First-principles data

According to DFT-r2SCAN, Lu3Os in Pnma has an enthalpy of formation of -0.30 eV atom⁻¹.
According to DFT-r2SCAN, the (11-21) facet of NaPd3Ge2 in P6/mmm has a surface energy σ of 0.93 J/m2.
At the r2SCANh level, Ba4Zr3TiO12 in I4mm shows a calculated bandgap of 3.97 eV.
At the DFT-r2SCAN level, Nb3GaC in Cmcm shows a net magnetization of 0.00 Bohr magnetons per atom.